InPd7Ge2 (I4/mmm) / DFT (r2SCAN) / C11 210 GPa / C12 145 GPa / C13 124 GPa / C33 219 GPa / C44 47.3 GPa / C66 76.0 GPa
BaAcPSe (R3m) / r2SCAN+rVV10 / ΔEf -2.0 eV per atom
Ag2NiCa8 (C2/m) / DFT (r2SCAN) / resistivity–mean free path product along the worst axis 28.1 ×10⁻¹⁶ Ω m²
RhNaKCl6 (P312) / r2SCAN+rVV10 / net spin moment 0.0 μ_B/atom